## La3CuO2S3 (Pnma, no. 62)
r2SCAN shifted to the HSE06 gap results
refractive index at long wavelengths: 2.54
electronic permittivity: 6.45
refractive index at 589 nm: 2.78
birefringence at long wavelengths: 0.019
birefringence at 589 nm: 0.038
onset of direct absorption at 1 per μm: 2.20 eV

## MgPtNpO6 (P-31c)
r2SCAN shifted to the HSE06 gap results
refractive index at long wavelengths: 2.37
electronic permittivity: 5.62
refractive index at 589 nm: 2.49
birefringence at long wavelengths: 0.316
birefringence at 589 nm: 0.373
Abbe number: 15